InGaZnO₄ with an amorphous structure, O atom (bonded to 2 In, 1 Ga and 1 Zn; 3.08 Å from the defect) at an O vacancy (charge 0; the missing O was bonded to 1 In, 1 Ga and 2 Zn; nearest metals In at 1.7 Å, Zn at 1.9 Å, Zn at 2.1 Å, Ga at 2.6 Å and In at 3.3 Å) by HSE06 on r2SCAN geometries (remark: such values missed their lab check; a learned potential made the glass; the sign means little, as η is near 1) → ¹⁷O quadrupole coupling constant (C_Q) -2.13 MHz
OH-terminated amorphous SiO₂ (4.1 OH nm⁻²), reaction [C4H9O3P]H* + RuO4 → [C4H9O3P]ORuO2(OH)* at a full inhibitor layer of butylphosphonic acid (bound by BuPO3H2 + OH* → PC4H10O3* + H2O; 3.4 per nm²), less one molecule per cell,, surface cell area 1.45 nm² by optB88-vdW//r2SCAN+rVV10 (remark: not checked against measurements; one patch of a glass that a learned potential made; the slab has a lower form) → ΔE‡ relative to the separated reactants 0.38 eV, E_a from the adsorbed state 1.16 eV, E(adsorbed products) − E(separated reactants) -1.27 eV